Sr2SnS3 (strontium tin sulfide) (space group C2/c, No. 15) by PBEsol => lowest Γ-point phonon frequency excluding acoustic modes (imaginary reported as negative) 18.53 cm-1
In2BPAs2 (space group Imm2, No. 44) by PBEsol => lowest Γ-point phonon frequency excluding acoustic modes (imaginary reported as negative) 32.75 cm-1
MnNi3Zn2 intermetallic (space group P-3m1, No. 164) by PBEsol => lowest Γ-point phonon frequency excluding acoustic modes (imaginary reported as negative) 81.26 cm-1
half-Heusler TaCoSn by PET-OMat-S (machine-learned potential) => lowest Γ-point phonon frequency excluding acoustic modes (imaginary reported as negative) 173.1 cm-1
Sr2RuCuO6 (strontium ruthenium copper oxide) (space group I4/m, No. 87) by r²SCAN (remark: doubtful: it relaxed to a cell whose proportions differ from the given one's by over 8%) => lowest Γ-point phonon frequency excluding acoustic modes (imaginary reported as negative) 78.64 cm-1
Sn6S2SeTe3 (space group C2/m, No. 12) by SevenNet-0 (machine-learned potential) => lowest Γ-point phonon frequency excluding acoustic modes (imaginary reported as negative) -69.12 cm-1
MnFePtNi3 intermetallic (space group P4mm, No. 99) by PBEsol => lowest Γ-point phonon frequency excluding acoustic modes (imaginary reported as negative) 86.12 cm-1
Hf6N5 (hafnium nitride) (space group C2/m, No. 12) by PET-MAD-S 1.6 (machine-learned potential) => lowest Γ-point phonon frequency excluding acoustic modes (imaginary reported as negative) 115.0 cm-1
Pd3Cu2In intermetallic (space group Cmmm, No. 65) by SevenNet-l3i5 (machine-learned potential) (remark: doubtful: it relaxed to a cell whose proportions differ from the given one's by over 8%) => lowest Γ-point phonon frequency excluding acoustic modes (imaginary reported as negative) 44.09 cm-1
PtPd5Ag4 intermetallic (space group P4/mmm, No. 123) by EAM (force field) => lowest Γ-point phonon frequency excluding acoustic modes (imaginary reported as negative) 33.25 cm-1
ScFeSi (scandium iron silicide) (space group P4/nmm, No. 129) by PBEsol => lowest Γ-point phonon frequency excluding acoustic modes (imaginary reported as negative) 172.4 cm-1
FeIr3Ga2 intermetallic (space group P4/mmm, No. 123) by PET-OMat-S (machine-learned potential) => lowest Γ-point phonon frequency excluding acoustic modes (imaginary reported as negative) 66.92 cm-1
Hg3SSe2 (space group Cmc21) by PBEsol => lowest Γ-point phonon frequency excluding acoustic modes (imaginary reported as negative) 21.26 cm-1
SrPdSb (strontium palladium antimonide) (space group I4_1md, No. 109) by SevenNet-l3i5 (machine-learned potential) => lowest Γ-point phonon frequency excluding acoustic modes (imaginary reported as negative) 44.94 cm-1
MgLaCuZn intermetallic (space group F-43m, No. 216) by PBEsol => lowest Γ-point phonon frequency excluding acoustic modes (imaginary reported as negative) 85.61 cm-1
CrRuIrGa intermetallic (space group F-43m, No. 216) by r²SCAN (remark: not the ground state) => lowest Γ-point phonon frequency excluding acoustic modes (imaginary reported as negative) 196.1 cm-1
Sr2CaAu2 intermetallic (space group P4/mbm, No. 127) by MACE-MPA-0 (machine-learned potential) => lowest Γ-point phonon frequency excluding acoustic modes (imaginary reported as negative) 33.23 cm-1
Ga2GeBi (space group I-42d) by PBEsol => lowest Γ-point phonon frequency excluding acoustic modes (imaginary reported as negative) 35.99 cm-1
MoTlOI4 (space group C2, No. 5) by rVV10 (remark: not the ground state) => lowest Γ-point phonon frequency excluding acoustic modes (imaginary reported as negative) 34.67 cm-1
Ca4Zn3Sn intermetallic (space group R-3m, No. 166) by PET-MAD-S 1.6 (machine-learned potential) => lowest Γ-point phonon frequency excluding acoustic modes (imaginary reported as negative) 66.10 cm-1
BaAuIn2Ge (space group I4mm) by LDA => lowest Γ-point phonon frequency excluding acoustic modes (imaginary reported as negative) 57.76 cm-1
CaScTaIr2 (space group I-4m2) by PET-MAD-S 1.6 (machine-learned potential) => lowest Γ-point phonon frequency excluding acoustic modes (imaginary reported as negative) 92.35 cm-1
Ba2Sr7 (space group P-3m1) by MACE-MPA-0 (machine-learned potential) => lowest Γ-point phonon frequency excluding acoustic modes (imaginary reported as negative) 31.44 cm-1
Ru2CoNi (space group R-3m) by MACE-MPA-0 (machine-learned potential) => lowest Γ-point phonon frequency excluding acoustic modes (imaginary reported as negative) 89.75 cm-1
BaPdGeSi2 (space group I4mm, No. 107) by MACE-MPA-0 (machine-learned potential) => lowest Γ-point phonon frequency excluding acoustic modes (imaginary reported as negative) 95.77 cm-1
Ba2Au6AgZn intermetallic (space group C2/m, No. 12) by r²SCAN => lowest Γ-point phonon frequency excluding acoustic modes (imaginary reported as negative) 18.43 cm-1
Rb2NiH4 (rubidium nickel hydride) (space group I4/mmm, No. 139) by GAM => lowest Γ-point phonon frequency excluding acoustic modes (imaginary reported as negative) 64.52 cm-1, mean clamped-ion dielectric constant 2.874, polarization-averaged long-wavelength refractive index 1.695
InGa2As2Sb (space group Imm2, No. 44) by PET-MAD-S 1.6 (machine-learned potential) => lowest Γ-point phonon frequency excluding acoustic modes (imaginary reported as negative) 54.78 cm-1
BaCo2F6 (barium cobalt fluoride) (space group P-31m, No. 162) by PBEsol => lowest Γ-point phonon frequency excluding acoustic modes (imaginary reported as negative) 74.45 cm-1
MgRh5Zn4 intermetallic (space group P4/mmm, No. 123) by PET-OMAD-S (machine-learned potential) => lowest Γ-point phonon frequency excluding acoustic modes (imaginary reported as negative) 68.42 cm-1
Ti4WRu3 intermetallic (space group P4/mmm, No. 123) by PBEsol => lowest Γ-point phonon frequency excluding acoustic modes (imaginary reported as negative) 77.90 cm-1
TiFePt2 intermetallic (space group I4/mmm, No. 139) by EAM (force field) => lowest Γ-point phonon frequency excluding acoustic modes (imaginary reported as negative) 107.8 cm-1